Simulation summary

* germanium (Ge), substitutional cadmium, at the measured lattice, charge 0, spin 1, about C3v symmetry, nucleus: Ge with 4 Ge at 2.44 to 2.46 Å, 2.44 Å from the atom with the most spin, mean of 6 alike: r²SCAN on HSE06 geometries (remark: probably depends on the cell's size; sensitive to the k-mesh; the isotropic part lacks core polarization) isotropic component of the germanium-73 hyperfine tensor -1.03 MHz, ⁷³Ge dipolar hyperfine constant T (A∥ = a<sub>iso</sub> + 2T) -0.88 MHz
* rutile germanium oxide, nickel atom occupying a germanium lattice site, charge -1, spin 1/2, about D2h symmetry, nucleus: Ge with 6 O at 1.85 to 1.92 Å, 2.84 Å from the atom with the most spin, mean of 2 alike: PBEsol on HSE06 geometries (remark: the isotropic part lacks core polarization) isotropic component of the germanium-73 hyperfine tensor 1.96 MHz, ⁷³Ge dipolar hyperfine constant T (A∥ = a<sub>iso</sub> + 2T) -0.11 MHz
* bixbyite yttrium(III) oxide, nitrogen-germanium pair (N<sub>O</sub>–Ge<sub>Y</sub>), charge +1, spin 1/2, on the Y site with 6 O at a mean 2.28 Å, about C1 symmetry, nucleus: Ge with 3 O at 1.82 to 1.83 Å and 1 N at 1.86 Å, part of the defect, 1.86 Å from the atom with the most spin: PBEsol on HSE06 geometries (remark: the isotropic part lacks core polarization) isotropic component of the germanium-73 hyperfine tensor 22.9 MHz, ⁷³Ge dipolar hyperfine constant T (A∥ = a<sub>iso</sub> + 2T) 0.35 MHz